Zr2VMnGe2 in P-4m2, #115 by MACE-MPA-0 (machine-learned potential) => lowest optical phonon frequency at Γ (imaginary shown as negative) 93.27 cm^-1
MnCoPtAl in F-43m, #216, (110) biaxial strain, ε = +1% by PBEsol => calculated bandgap energy 0.00 eV
Ag2GeS3 in Cc, #9 by rMGGAC => reciprocal of the direction-averaged inverse hole effective mass 0.583 m0
VCr7 in I4/mmm, #139, pressurized to 2 GPa by r2SCAN => atomic volume 11.4 Å³ per atom
MgZrNi4 in F-43m, #216 by EAM (force field) => atomic volume 13.9 Å³ per atom
NbAu in P4/mmm, #123, (001) biaxial strain, ε = +2% by PET-OMat-S (machine-learned potential) => total energy per atom referenced to zero strain 10.66 meV per atom, half-trace of the in-plane stress tensor (compression negative) 5.024 GPa
VMo2TaSe8 in P3m1, #156, +0.75% [11-20] uniaxial strain by rev-vdW-DF2 => electronic density of states near the Fermi level (within about 0.4 eV) 0.326 states/eV per atom, spin polarisation near the Fermi level -10.12 %, largest local magnetic moment (spin contribution) 0.864 Bohr magnetons, total energy per atom referenced to zero strain 0.495 meV per atom, stress along the uniaxial loading direction (positive for tension) 1.058 GPa
BaPbRhGe2 in I4mm, #107 by SevenNet-l3i5 (machine-learned potential) => G_Hill 17.36 GPa, aggregate Young's modulus Y (VRH) 47.80 GPa, stiffness matrix element C11 98.22 GPa, stiffness matrix element C12 48.81 GPa, stiffness matrix element C13 51.70 GPa, stiffness matrix element C33 83.21 GPa
Zr4RuAu in P4/mmm, #123 by SCAN => electronic density of states near the Fermi level (within about 0.2 eV) 0.560 states/eV per atom
BeCd6S7 in R3, #146 by PET-OMAD-S+D3(BJ) (machine-learned potential) (remark: without LO-TO splitting) => highest optical phonon frequency at Γ 514 cm^-1
CrHfF6 in I4/mmm, #139, pressurized to 9 GPa by r2SCAN => largest local magnetic moment (spin contribution) 3.049 Bohr magnetons
CoPt3Fe12 in P4/mmm by PBEsol (remark: doubtful) => electronic density of states near the Fermi level (within about 0.4 eV) 0.855 states/eV per atom